Computed values

formula; space group; system; functional; remark; result
IGZO; No. 10; fluorine–aluminum complex (Fᵢ–Al_Ga), Ga and Zn ordered in rows, charge +2, spin 3/2, about C1 symmetry, nucleus: O with 1 Ga at 1.84 Å and 1 Al at 1.96 Å, 3.74 Å from the atom with the most spin; HSE; -; "oxygen-17 hyperfine interaction tensor eigenvalue closest to zero 17.6 MHz; ¹⁷O principal hyperfine coupling constant (middle by magnitude) 17.7 MHz; largest-magnitude principal value of the ¹⁷O hyperfine tensor -85.6 MHz; core-polarization contribution to the ¹⁷O isotropic hyperfine coupling constant 29.5 MHz"
benzotriazole adsorbed on amorphous SiO2 with 2.1 OSiMe3 and 2.1 OH per nm²; -; not dissociated, surface concentration 0.69E14 cm-2; r²SCAN+rVV10; "distant slab atoms move, so it may depend on the cell's size; one small patch, and a learned potential made the glass; the surface is metastable, as it has a lower form"; "smallest H-acceptor separation among adsorbate-donated N-H···O hydrogen bonds 1.96 angstrom; largest N-H bond length change, adsorbed minus free molecule 0.012 angstrom"
ruthenium; No. 194; S_Ru at the prismatic ⟨a⟩ edge dislocation, b = 1/3⟨11-20⟩, ξ ∥ [0001], gliding on (11̄00), periodic images of the defect 8.5 Å apart along the line; GGA-PBEsol; the same calculation in r2SCAN missed its lab check in other metals; binding energy to the dislocation (positive = attractive) 2.72 eV